First-principles data

We ran DFT (LDA) on a two-dimensional crystal of S1 Se1 Sn1 (remark: doubtful) and found that its CBM depth below vacuum is 5.66 eV.
We ran DFT (LDA) on a two-dimensional crystal of Ge1 Sb2 Se4 (remark: doubtful) and found that its CBM depth below vacuum is 5.82 eV.